DFT results

[r2SCAN] In-Zn-O in the amorphous phase (In:Zn at. ratio 5:1), 9 non-hydroxyl O atoms (those within 4 Å of the defect) at interstitial H (charge +1; as a hydroxyl; nearest metals In at 2.5 Å, In at 2.6 Å, In at 2.7 Å, In at 2.8 Å and In at 3.2 Å) (remark: not checked against measurements; a learned potential made the glass; without the cell's charged background, about 0.2 eV higher per unit of positive charge): mean initial-state O 1s binding-energy shift (relative to the same atoms without the defect) = 0.10 eV